Computed values

[HSE06] RuGd₃O₇ (space group Cmc2₁, No. 36): theoretical least direct gap = 2.40 eV
[r2SCAN+rVV10] ZrYAsS₅ (space group P1, No. 1), spin-restricted: formation energy = -1.41 eV/atom